Simulation summary

With r²SCAN, we obtain for Ni3AsP (P21/c) an electron occupation of the 3d subshell per nickel atom of 8.8, a band center ε_3d − EF of occupied Ni states of -2.55 eV, an electron occupation of the 4s subshell per arsenic atom of 1.7, a band center ε_4s − EF of occupied As states of -11.68 eV, an electron occupation of the 4p subshell per arsenic atom of 3.6 and a band center ε_4p − EF of occupied As states of -4.21 eV.

Calculations on Ni3IrSb8 (P2/m) with r²SCAN yield a density of states at the Fermi level with spin-orbit coupling of 0.34 per eV per atom.

Calculations on Sc6AuAl3 (P21/m) with r²SCAN yield a ρ × λ (worst axis) of 64.1 ×10⁻¹⁶ Ω m² and a transport spin polarization of -7 %.

With r2SCAN+rVV10, we obtain for InIBr2 (C2/m) a minimum indium–bromine bond distance d_min of 2.70 Å and a minimum indium–iodine bond distance d_min of 2.89 Å.